Calculated properties

compound	symmetry	system	functional	lowest Γ-point phonon frequency excluding acoustic modes (imaginary reported as negative) [cm⁻¹]
AuFeF₆	R3̄	-1.6% biaxial strain in the (10-10) plane	r2SCAN	121.9
Sn₆SiO₈	F4̄3m	at 7.5 GPa	HISS	-102.1